DFT results

Formula  Case  Method  Remark  Energy relative to adsorbed O [eV]
interstitial O in the Rh(111) subsurface  O coverage 10.6 atoms/nm² (6 per cell), most weakly bound atom at its most stable site 2.15–4.3 Å below the surface, the rest staying adsorbed  r2SCAN+rVV10 on rescaled rev-vdW-DF2 geometries  the same calculation in rev-vdW-DF2 missed its lab check on pure metals; the slab may have a lower magnetic state  2.19
subsurface O interstitial at the Al-terminated θ-CuAl₂(001) surface  O coverage 9.6 atoms/nm² (7 per cell), most weakly bound atom at its most stable site 2.15–5 Å below the surface, the rest staying adsorbed  BEEF-vdW on rescaled rev-vdW-DF2 geometries  the same calculation in rev-vdW-DF2 missed its lab check on pure metals; the layer reconstructs the surface, and other reconstructions may be lower; a whole plane shifted sideways, so it may depend on the slab's size  0.50